Relaxed structures from a DFT study of interstitial C at the C core of the Lomer edge dislocation in SiC (F-43m)

They can include metastable forms and reference structures, such as a clean host or a free molecule. Learned potentials proposed many of the starting structures, and made any amorphous part.

The defect in the dipole's cell (C281Si280, charge -2), relaxed in r2SCAN:
561
Lattice="15.3561 -15.482 -1.5404 15.3562 15.482 1.5401 0 0 12.3218" pbc="T T T"
Si 15.353 -13.811 0
C 16.998 -12.716 0.001
C 13.956 -12.64 0.003
Si 15.758 -9.393 0.001
Si 18.839 -9.431 0.001
Si 12.745 -9.326 0.001
Si 9.728 -9.228 -0.002
C 14.28 -8.268 0.001
C 17.319 -8.3 0.001
C 20.436 -8.338 0.001
C 8.187 -8.212 -0.001
C 11.269 -8.222 0
Si 6.652 -5.173 0
Si 9.725 -5.172 0
Si 12.729 -5.08 0
Si 15.723 -4.992 0.001
Si 18.81 -4.943 0.001
Si 21.964 -4.844 0.001
Si 25.119 -4.843 0
C 8.188 -4.185 0
C 5.185 -4.067 0
C 11.191 -4.067 0
C 14.152 -3.913 0.001
C 17.197 -3.863 0.001
C 20.315 -3.784 0.001
C 26.772 -3.782 0
C 23.543 -3.649 0.001
Si 7.045 -1.044 0
Si 9.335 -1.044 0
Si 4.205 -0.677 0
Si 12.174 -0.676 0
Si 1.182 -0.581 0
Si 15.194 -0.58 0
Si 18.23 -0.516 0.001
Si 28.855 -0.516 0
Si 21.268 -0.396 0.001
Si 25.809 -0.397 0
C 15.092 -14.9 1.539
Si 14.094 -11.559 1.543
Si 17.141 -11.623 1.542
C 18.773 -10.551 1.542
C 15.68 -10.484 1.543
C 12.691 -10.374 1.546
Si 8.188 -7.199 1.539
Si 11.27 -7.2 1.54
Si 14.287 -7.201 1.542
Si 17.326 -7.189 1.542
Si 20.438 -7.184 1.54
Si 23.542 -7.181 1.539
C 6.643 -6.188 1.54
C 9.732 -6.188 1.54
C 12.773 -6.128 1.541
C 15.783 -6.085 1.542
C 18.861 -6.07 1.542
C 21.988 -6.012 1.538
Si 8.189 -3.181 1.541
Si 5.259 -3.024 1.541
Si 11.121 -3.024 1.541
Si 14.025 -2.827 1.542
Si 17.066 -2.764 1.544
Si 23.54 -2.43 1.49
C 6.776 -2.054 1.541
C 9.602 -2.054 1.541
C 3.946 -1.76 1.54
C 12.432 -1.76 1.54
C 15.436 -1.671 1.541
C 18.508 -1.611 1.541
C 28.581 -1.61 1.54
C 21.675 -1.473 1.547
C 25.41 -1.472 1.547
Si 6.252 1.442 1.541
Si 10.129 1.439 1.54
Si 3.075 1.605 1.541
Si 13.303 1.602 1.54
Si 16.378 1.667 1.541
Si 19.38 1.76 1.54
Si 27.704 1.764 1.539
C 8.185 2.418 1.54
C 4.798 2.663 1.541
C 11.577 2.664 1.539
C 14.732 2.768 1.54
C 17.773 2.842 1.543
C 23.541 3.259 1.516
Si 6.626 5.963 1.541
Si 9.748 5.962 1.54
Si 12.891 6.049 1.54
Si 15.972 6.086 1.541
Si 18.985 6.154 1.542
Si 22.001 6.253 1.538
C 8.187 7.13 1.54
C 11.293 7.145 1.54
C 14.411 7.184 1.54
C 17.45 7.215 1.541
C 20.461 7.26 1.54
Si 19.004 10.4 1.54
Si 12.92 10.538 1.54
Si 16.009 10.489 1.54
C 14.536 11.621 1.54
C 17.58 11.57 1.54
Si 20.21 -2.67 1.552
Si 26.873 -2.668 1.551
Si 22.195 2.068 1.55
Si 24.889 2.072 1.55
C 20.657 3.051 1.551
C 26.428 3.053 1.55
Si 15.329 -13.817 3.081
C 16.984 -12.72 3.081
C 13.93 -12.65 3.081
Si 15.756 -9.393 3.082
Si 18.837 -9.431 3.081
Si 12.743 -9.325 3.083
Si 9.726 -9.23 3.077
C 14.279 -8.267 3.083
C 17.318 -8.3 3.082
C 20.436 -8.338 3.08
C 8.187 -8.213 3.079
C 11.266 -8.223 3.079
Si 6.652 -5.173 3.081
Si 9.725 -5.173 3.081
Si 12.73 -5.08 3.082
Si 15.725 -4.991 3.083
Si 18.812 -4.946 3.085
Si 21.968 -4.849 3.074
Si 25.115 -4.849 3.073
C 8.188 -4.185 3.081
C 5.184 -4.067 3.082
C 11.192 -4.067 3.081
C 14.154 -3.913 3.082
C 17.201 -3.864 3.084
C 20.32 -3.792 3.086
C 26.767 -3.79 3.085
C 23.543 -3.649 3.059
Si 7.042 -1.042 3.081
Si 9.337 -1.042 3.081
Si 4.191 -0.676 3.081
Si 12.188 -0.675 3.08
Si 1.145 -0.581 3.08
Si 15.232 -0.579 3.08
Si 18.328 -0.512 3.079
Si 28.757 -0.512 3.078
Si 21.513 -0.364 3.072
Si 25.57 -0.364 3.072
C 5.909 0.379 3.081
C 10.47 0.379 3.08
C 2.817 0.519 3.081
C 13.562 0.519 3.079
C 16.642 0.581 3.079
C 19.733 0.679 3.079
C 27.355 0.681 3.079
C 22.723 1.05 3.074
C 24.364 1.051 3.073
Si 8.186 3.593 3.081
Si 4.92 3.772 3.082
Si 11.455 3.773 3.08
Si 14.588 3.859 3.081
Si 17.635 3.922 3.083
Si 20.587 4.092 3.084
Si 26.497 4.094 3.084
Si 23.542 4.247 3.065
C 6.601 4.798 3.081
C 9.772 4.797 3.08
C 12.957 4.932 3.08
C 16.05 4.999 3.082
C 19.039 5.107 3.086
C 22.014 5.243 3.074
C 25.071 5.243 3.073
Si 11.29 8.298 3.079
Si 14.404 8.293 3.081
Si 17.444 8.281 3.082
Si 20.461 8.281 3.08
C 12.869 9.414 3.081
C 15.949 9.398 3.082
C 18.959 9.354 3.081
C 9.742 9.471 3.078
Si 14.666 12.72 3.083
Si 17.709 12.655 3.082
C 16.297 13.812 3.081
C 15.082 -14.903 4.621
Si 14.084 -11.564 4.621
Si 17.136 -11.626 4.621
C 18.77 -10.552 4.621
C 15.673 -10.488 4.621
C 12.681 -10.381 4.621
Si 8.188 -7.202 4.622
Si 11.269 -7.202 4.621
Si 14.289 -7.199 4.622
Si 17.327 -7.189 4.623
Si 20.438 -7.186 4.62
Si 23.542 -7.184 4.619
C 6.643 -6.189 4.622
C 9.732 -6.189 4.621
C 12.772 -6.129 4.622
C 15.784 -6.085 4.623
C 18.863 -6.071 4.624
C 21.989 -6.015 4.618
Si 8.189 -3.18 4.621
Si 5.255 -3.022 4.621
Si 11.124 -3.022 4.621
Si 14.036 -2.825 4.621
Si 17.087 -2.759 4.621
Si 20.245 -2.662 4.621
Si 26.839 -2.66 4.619
Si 23.539 -2.524 4.611
C 6.774 -2.053 4.621
C 9.603 -2.053 4.621
C 3.938 -1.76 4.621
C 12.439 -1.761 4.621
C 15.454 -1.67 4.621
C 18.545 -1.609 4.621
C 28.544 -1.608 4.62
C 21.757 -1.475 4.619
C 25.329 -1.474 4.618
Si 6.246 1.441 4.621
Si 10.136 1.438 4.62
Si 3.062 1.603 4.621
Si 13.316 1.6 4.62
Si 16.402 1.661 4.621
Si 19.422 1.753 4.62
Si 27.663 1.757 4.62
Si 22.249 2.067 4.616
Si 24.834 2.069 4.616
C 8.185 2.418 4.62
C 4.791 2.661 4.622
C 11.584 2.663 4.619
C 14.747 2.764 4.62
C 17.799 2.832 4.621
C 20.694 3.038 4.621
C 26.391 3.039 4.621
C 23.542 3.304 4.617
Si 6.626 5.963 4.621
Si 9.748 5.961 4.62
Si 12.893 6.049 4.62
Si 15.974 6.086 4.622
Si 18.986 6.155 4.623
Si 22.004 6.251 4.617
C 8.187 7.13 4.619
C 11.293 7.145 4.62
C 14.412 7.183 4.621
C 17.451 7.215 4.623
C 20.463 7.259 4.62
Si 19.003 10.4 4.622
Si 12.918 10.535 4.624
Si 16.007 10.489 4.622
C 14.532 11.62 4.623
C 17.579 11.57 4.622
Si 15.329 -13.817 6.161
C 16.984 -12.72 6.161
C 13.93 -12.65 6.161
Si 15.756 -9.394 6.16
Si 18.838 -9.431 6.161
Si 12.743 -9.325 6.159
Si 9.726 -9.231 6.166
C 14.279 -8.268 6.16
C 17.318 -8.302 6.161
C 20.437 -8.338 6.161
C 8.187 -8.213 6.164
C 11.266 -8.224 6.163
Si 6.652 -5.173 6.161
Si 9.725 -5.172 6.161
Si 12.732 -5.079 6.161
Si 15.729 -4.989 6.162
Si 18.818 -4.942 6.162
Si 21.966 -4.863 6.161
Si 25.118 -4.863 6.161
C 8.188 -4.184 6.161
C 5.183 -4.066 6.161
C 11.193 -4.066 6.161
C 14.158 -3.912 6.161
C 17.208 -3.86 6.162
C 20.332 -3.785 6.162
C 26.755 -3.783 6.161
C 23.543 -3.676 6.161
Si 7.041 -1.041 6.161
Si 9.338 -1.041 6.161
Si 4.187 -0.677 6.161
Si 12.193 -0.675 6.161
Si 1.137 -0.581 6.161
Si 15.24 -0.58 6.161
Si 18.343 -0.514 6.162
Si 28.744 -0.514 6.161
Si 21.539 -0.369 6.162
Si 25.543 -0.369 6.161
C 5.906 0.379 6.161
C 10.473 0.378 6.16
C 2.811 0.517 6.161
C 13.568 0.517 6.16
C 16.653 0.578 6.161
C 19.749 0.672 6.161
C 27.34 0.675 6.161
C 22.723 1.059 6.162
C 24.363 1.059 6.161
Si 8.186 3.592 6.16
Si 4.917 3.771 6.162
Si 11.458 3.772 6.16
Si 14.594 3.857 6.16
Si 17.645 3.917 6.161
Si 20.603 4.085 6.162
Si 26.482 4.087 6.161
Si 23.542 4.265 6.162
C 6.6 4.797 6.161
C 9.773 4.797 6.16
C 12.96 4.931 6.16
C 16.057 4.995 6.16
C 19.049 5.101 6.161
C 22.013 5.252 6.162
C 25.072 5.252 6.161
Si 11.29 8.296 6.159
Si 14.403 8.293 6.162
Si 17.443 8.282 6.162
Si 20.463 8.279 6.162
C 12.868 9.412 6.163
C 15.947 9.399 6.162
C 18.959 9.353 6.162
C 9.741 9.468 6.158
Si 14.645 12.725 6.161
Si 17.699 12.658 6.161
C 16.28 13.813 6.161
C 15.092 -14.9 7.703
Si 14.094 -11.56 7.7
Si 17.142 -11.623 7.7
C 18.773 -10.551 7.701
C 15.68 -10.484 7.7
C 12.691 -10.375 7.696
Si 8.188 -7.199 7.703
Si 11.271 -7.2 7.702
Si 14.288 -7.201 7.7
Si 17.327 -7.19 7.7
Si 20.439 -7.186 7.703
Si 23.542 -7.184 7.703
C 6.643 -6.188 7.702
C 9.732 -6.188 7.701
C 12.774 -6.128 7.701
C 15.784 -6.086 7.7
C 18.863 -6.072 7.7
C 21.989 -6.015 7.705
Si 8.189 -3.18 7.701
Si 5.255 -3.022 7.701
Si 11.124 -3.022 7.701
Si 14.035 -2.825 7.702
Si 17.087 -2.759 7.703
Si 20.245 -2.662 7.703
Si 26.839 -2.66 7.702
Si 23.54 -2.524 7.712
C 6.774 -2.053 7.701
C 9.603 -2.053 7.701
C 3.938 -1.76 7.701
C 12.44 -1.76 7.701
C 15.454 -1.67 7.702
C 18.545 -1.609 7.703
C 28.544 -1.608 7.702
C 21.757 -1.475 7.705
C 25.329 -1.474 7.704
Si 6.246 1.441 7.701
Si 10.136 1.438 7.7
Si 3.063 1.603 7.701
Si 13.316 1.6 7.7
Si 16.402 1.661 7.701
Si 19.422 1.753 7.703
Si 27.663 1.757 7.702
Si 22.25 2.067 7.707
Si 24.834 2.068 7.707
C 8.185 2.418 7.7
C 4.791 2.662 7.702
C 11.584 2.663 7.699
C 14.747 2.764 7.7
C 17.799 2.832 7.701
C 20.694 3.037 7.702
C 26.391 3.039 7.701
C 23.542 3.303 7.706
Si 6.626 5.962 7.701
Si 9.748 5.961 7.7
Si 12.892 6.049 7.7
Si 15.974 6.085 7.7
Si 18.986 6.154 7.7
Si 22.004 6.251 7.706
C 8.187 7.13 7.701
C 11.293 7.145 7.7
C 14.413 7.182 7.7
C 17.451 7.215 7.7
C 20.463 7.258 7.703
Si 19.001 10.402 7.701
Si 12.912 10.539 7.701
Si 16.003 10.492 7.701
C 14.525 11.624 7.701
C 17.575 11.572 7.701
Si 15.353 -13.811 9.241
C 16.998 -12.716 9.241
C 13.957 -12.641 9.239
Si 15.758 -9.393 9.241
Si 18.839 -9.431 9.242
Si 12.745 -9.326 9.24
Si 9.728 -9.228 9.244
C 14.281 -8.268 9.241
C 17.319 -8.3 9.241
C 20.437 -8.338 9.242
C 8.187 -8.212 9.243
C 11.269 -8.222 9.242
Si 6.652 -5.173 9.241
Si 9.725 -5.172 9.241
Si 12.731 -5.08 9.241
Si 15.725 -4.992 9.241
Si 18.812 -4.947 9.239
Si 21.968 -4.849 9.249
Si 25.115 -4.849 9.248
C 8.188 -4.184 9.241
C 5.183 -4.067 9.241
C 11.193 -4.067 9.241
C 14.155 -3.913 9.241
C 17.201 -3.864 9.24
C 20.32 -3.793 9.237
C 26.768 -3.791 9.236
Si 7.042 -1.042 9.241
Si 9.337 -1.042 9.241
Si 4.191 -0.676 9.242
Si 12.188 -0.675 9.241
Si 1.145 -0.581 9.242
Si 15.232 -0.58 9.242
Si 18.328 -0.512 9.245
Si 28.757 -0.512 9.244
C 5.909 0.38 9.242
C 10.47 0.379 9.241
C 2.817 0.519 9.242
C 13.562 0.519 9.241
C 16.642 0.581 9.243
C 19.733 0.679 9.244
C 27.356 0.681 9.243
C 22.723 1.05 9.249
C 24.364 1.051 9.249
Si 8.187 3.593 9.241
Si 4.92 3.772 9.242
Si 11.455 3.773 9.24
Si 14.588 3.859 9.24
Si 17.635 3.921 9.239
Si 20.588 4.091 9.24
Si 26.497 4.093 9.239
C 6.601 4.798 9.241
C 9.772 4.797 9.24
C 12.957 4.932 9.24
C 16.05 4.998 9.239
C 19.039 5.107 9.237
C 22.014 5.243 9.249
C 25.071 5.243 9.249
Si 11.29 8.296 9.242
Si 14.403 8.292 9.239
Si 17.443 8.28 9.24
Si 20.461 8.281 9.242
C 12.868 9.412 9.239
C 15.947 9.398 9.24
C 18.958 9.354 9.241
C 9.741 9.468 9.245
Si 14.645 12.725 9.242
Si 17.699 12.658 9.241
C 16.28 13.813 9.242
C 23.543 -3.649 9.264
Si 21.513 -0.364 9.251
Si 25.571 -0.364 9.25
Si 23.542 4.247 9.258
C 15.149 -14.897 10.782
Si 14.098 -11.558 10.782
Si 17.145 -11.622 10.782
C 18.775 -10.551 10.782
C 15.683 -10.483 10.782
C 12.692 -10.377 10.782
Si 8.188 -7.199 10.782
Si 11.271 -7.2 10.782
Si 14.288 -7.201 10.782
Si 17.327 -7.189 10.782
Si 20.438 -7.184 10.783
Si 23.542 -7.181 10.783
C 6.642 -6.188 10.782
C 9.733 -6.188 10.781
C 12.773 -6.128 10.781
C 15.783 -6.086 10.782
C 18.861 -6.07 10.782
C 21.988 -6.012 10.785
Si 8.189 -3.181 10.781
Si 5.258 -3.024 10.781
Si 11.121 -3.023 10.781
Si 14.025 -2.827 10.781
Si 17.065 -2.764 10.78
Si 20.211 -2.67 10.772
Si 26.874 -2.668 10.77
Si 23.539 -2.428 10.834
C 6.776 -2.054 10.781
C 9.602 -2.054 10.781
C 3.946 -1.76 10.782
C 12.432 -1.76 10.782
C 15.436 -1.671 10.782
C 18.507 -1.611 10.783
C 28.581 -1.61 10.782
C 21.674 -1.474 10.776
C 25.411 -1.473 10.775
Si 6.253 1.442 10.781
Si 10.129 1.439 10.781
Si 3.075 1.605 10.781
Si 13.303 1.602 10.78
Si 16.378 1.666 10.781
Si 19.381 1.76 10.783
Si 27.704 1.763 10.783
Si 22.195 2.067 10.773
Si 24.889 2.072 10.772
C 8.185 2.418 10.78
C 4.798 2.663 10.782
C 11.577 2.664 10.78
C 14.732 2.768 10.78
C 17.773 2.841 10.779
C 20.657 3.051 10.773
C 26.428 3.053 10.772
C 23.541 3.258 10.807
Si 6.627 5.963 10.782
Si 9.747 5.961 10.781
Si 12.891 6.049 10.781
Si 15.971 6.086 10.78
Si 18.985 6.154 10.781
Si 22.001 6.253 10.785
C 8.187 7.13 10.783
C 11.293 7.145 10.782
C 14.411 7.183 10.78
C 17.45 7.215 10.781
C 20.461 7.26 10.782
Si 19.002 10.401 10.781
Si 12.918 10.535 10.778
Si 16.007 10.489 10.78
C 14.532 11.62 10.779
C 17.578 11.57 10.781
C 23.546 0.296 12.317
C 5.917 0.38 12.322
C 10.461 0.38 12.321
C 2.838 0.52 12.322
C 13.54 0.52 12.321
C 16.585 0.584 12.322
C 19.576 0.679 12.323
C 27.512 0.68 12.322
C 22.312 1.045 12.323
C 24.777 1.053 12.323
Si 8.187 3.593 12.322
Si 4.922 3.773 12.323
Si 11.453 3.773 12.321
Si 14.585 3.86 12.321
Si 17.631 3.923 12.322
Si 20.589 4.089 12.323
Si 26.496 4.091 12.322
Si 23.542 4.253 12.322
C 6.601 4.798 12.322
C 9.771 4.798 12.321
C 12.955 4.933 12.321
C 16.047 5 12.321
C 19.038 5.105 12.322
C 22.012 5.245 12.322
C 25.073 5.246 12.322
Si 11.29 8.298 12.323
Si 14.404 8.293 12.321
Si 17.443 8.28 12.322
Si 20.46 8.281 12.322
C 12.869 9.414 12.321
C 15.948 9.398 12.321
C 18.958 9.354 12.322
C 9.742 9.471 12.325
Si 14.666 12.72 12.319
Si 17.709 12.655 12.321
C 16.297 13.812 12.322
